DFT results

crystal	space group	method	formation energy [eV/atom]
BeNa2Br4	Pnma	r²SCAN+rVV10	-1.52
CsPBr3	P-1	r²SCAN+rVV10	-0.99